Calculated properties

When cubic ScAl in Pm$\bar{3}$m is calculated with PBEsol on rescaled r2SCAN geometries (remark: not checked against measurements), the bulk ballistic conductance per area at 300 K (along [1-10]) is 0.381 ×10¹⁵ S/m².
When hexagonal Al$_{3}$Ir in P6$_{3}$/mmc is calculated with r²SCAN (remark: not checked against measurements), the bulk ballistic conductance per area at 300 K (along [2-1-10]) is 0.235 ×10¹⁵ S/m².
We ran PBEsol + non-self-consistent spin-orbit coupling on rescaled r2SCAN geometries on cubic OsAl in Pm$\bar{3}$m (remark: not checked against measurements) and found that its bulk ballistic conductance per area at 300 K (along [1-10]) is 1.25 ×10¹⁵ S/m².
We ran RPBE on rescaled r2SCAN geometries on cubic OsSi in Pm$\bar{3}$m (remark: not checked against measurements) and found that its bulk ballistic conductance per area at 300 K (along [10-1]) is 0.481 ×10¹⁵ S/m².